Simulation summary

Within DFT (PBEsol), Ca$_2$Cd$_3$Cu$_2$ [C2/m] is found to have a density of states within about 0.2 eV of the Fermi energy of 0.454 states/eV per atom.

Within DFT (PBEsol), Cu$_3$Ag$_2$Sn [Amm2] (uniaxial strain ∥ [100]: +3.6%, transverse dimensions constant) is found to have a density of states within about 0.2 eV of the Fermi energy of 0.304 states/eV per atom, an E$_{strained}$ − E$_{unstrained}$ of 8.642 meV atom⁻¹ and a uniaxial stress (tension positive) of 5.006 GPa.

Li2PbPH [Cmcm] was studied in HLE17, where its density of states within about 0.2 eV of the Fermi energy equals 0.050 states/eV per atom.

HfSTe [P-6m2] (on the lattice of ReSTe) was studied in r²SCAN+rVV10, where its density of states within about 0.2 eV of the Fermi energy equals 0.735 states/eV per atom.

Within DFT-LDA, FeNiSe [P-3m1] is found to have a density of states within about 0.2 eV of the Fermi energy of 0.806 states/eV per atom, a spin polarisation near the Fermi level of -17.13 % and a largest local spin magnetic moment μ$_{spin}$ of 2.486 μ_B.

Ir$_3$In$_4$ [R-3m] was studied in MGGAC, where its density of states within about 0.2 eV of the Fermi energy equals 0.450 states/eV per atom.

HfNbSeTe$_3$ [Pm] was studied in DFT (PBEsol), where its density of states within about 0.2 eV of the Fermi energy equals 0.522 states/eV per atom.

VTe2 [P63mc] was studied in rev-vdW-DF2 (remark: doubtful: the average over energy may be far from the value at the Fermi level itself, and can even change the other way), where its density of states within about 0.2 eV of the Fermi energy equals 0.665 states/eV per atom.

B2 cobalt monosilicide (biaxial ε$_∥$ = -3%, (001) plane) was studied in DFT (r2SCAN), where its density of states within about 0.2 eV of the Fermi energy equals 0.431 states/eV per atom, its ⟨v$_F$⟩ equals 3.590 10⁵ m/s, its spin polarisation near the Fermi level equals -47.64 % and its largest local spin magnetic moment μ$_{spin}$ equals 0.723 μ_B.

Within MS-B86bl, Mo$_3$Sb [Pm-3n] ((001)-plane biaxial strain: +3%, cell clamped out of plane) is found to have a density of states within about 0.2 eV of the Fermi energy of 0.734 states/eV per atom.

Within DFT (r2SCAN), alpha-CTa$_2$ [P-3m1] (at 2.5 GPa) is found to have a density of states within about 0.2 eV of the Fermi energy of 0.223 states/eV per atom and a ⟨v$_F$⟩ of 5.019 10⁵ m/s.

Within DFT-LDA, PtPd6Cu [P4/mmm] (on the lattice of PtPd6Au) is found to have a density of states within about 0.2 eV of the Fermi energy of 1.850 states/eV per atom.

MoNi3 [Pmmn] (+2.4% biaxial strain in the (001) plane) was studied in DFT (r2SCAN), where its density of states within about 0.2 eV of the Fermi energy equals 0.807 states/eV per atom, its E$_{strained}$ − E$_{unstrained}$ equals 17.00 meV atom⁻¹ and its average in-plane stress (tensile positive) equals 9.508 GPa.

Within DFT (PBEsol), VRuCoCd [P4mm] is found to have a density of states within about 0.2 eV of the Fermi energy of 0.523 states/eV per atom, an isotropic shear modulus μ (Hill approximation) of 75.28 GPa, a Hill-averaged Young's modulus of 199.3 GPa, an elastic stiffness coefficient c$_{11}$ of 306.9 GPa, an elastic stiffness coefficient c$_{12}$ of 155.2 GPa and an elastic stiffness coefficient c$_{13}$ of 146.6 GPa.

LuNb$_2$Al$_4$ [I4/mmm] (biaxial ε$_∥$ = +1%, (001) plane) was studied in optB88-vdW, where its density of states within about 0.2 eV of the Fermi energy equals 0.513 states/eV per atom.

Rb2MnH4 [I4/mmm] was studied in DFT-LDA (remark: not the ground state), where its density of states within about 0.2 eV of the Fermi energy equals 0.657 states/eV per atom, its spin polarisation near the Fermi level equals -48.82 % and its largest local spin magnetic moment μ$_{spin}$ equals 3.512 μ_B.

Ag$_9$Pt [Pmmm] was studied in hybrid DFT (HSE06) (remark: doubtful: the k-mesh, or the interpolation on it, may be too coarse), where its density of states within about 0.2 eV of the Fermi energy equals 0.257 states/eV per atom.

PtCo$_2$Ge$_4$ [R-3m] was studied in DFT-LDA, where its density of states within about 0.2 eV of the Fermi energy equals 0.488 states/eV per atom.

Ba$_3$GaO [Pm-3m] was studied in DFT (PBEsol), where its density of states within about 0.2 eV of the Fermi energy equals 0.940 states/eV per atom, its isotropic shear modulus μ (Hill approximation) equals 17.75 GPa, its Hill-averaged Young's modulus equals 45.90 GPa, its elastic stiffness coefficient c$_{11}$ equals 62.33 GPa, its elastic stiffness coefficient c$_{12}$ equals 24.37 GPa and its elastic stiffness coefficient c$_{44}$ equals 16.97 GPa.

Within hybrid DFT (HSE06), δ-Al$_3$Ni$_2$ [P-3m1] (shear strain of +0.75% between the [1-100] and [0001] directions) is found to have a density of states within about 0.2 eV of the Fermi energy of 0.203 states/eV per atom.

cadmium germanium nitride [R-3m] was studied in revTPSS, where its density of states within about 0.2 eV of the Fermi energy equals 0.173 states/eV per atom and its ⟨v$_F$⟩ equals 2.588 10⁵ m/s.

MoMn$_2$Al$_5$ [I4/mmm] (uniaxial strain ∥ [100]: -4.5%) was studied in optB86b-vdW, where its density of states within about 0.2 eV of the Fermi energy equals 0.578 states/eV per atom, its spin polarisation near the Fermi level equals -0.97 % and its largest local spin magnetic moment μ$_{spin}$ equals 2.186 μ_B.

Within hybrid DFT (HSE06), AuPd$_2$CuSn$_2$ [P3m1] (uniaxial strain ∥ [1-100]: +1%) is found to have a density of states within about 0.2 eV of the Fermi energy of 0.254 states/eV per atom, an E$_{strained}$ − E$_{unstrained}$ of -0.038 meV atom⁻¹ and a uniaxial stress (tension positive) of 0.102 GPa.

Ca$_2$MgHgSb$_4$ [I-4m2] was studied in hybrid DFT (HSE06) (remark: doubtful: the k-mesh, or the interpolation on it, may be too coarse), where its density of states within about 0.2 eV of the Fermi energy equals 0.095 states/eV per atom.